DFT results

Crystal  Symmetry  System  Theory  Remark  Mean electron effective mass [m_e]
CsKCAs2  C2/m  2 + 2 superlattice  AM05  doubtful  1.37
SnPbO₂  Pm  superlattice with 1/1 periodicity  rev-vdW-DF2  -  0.30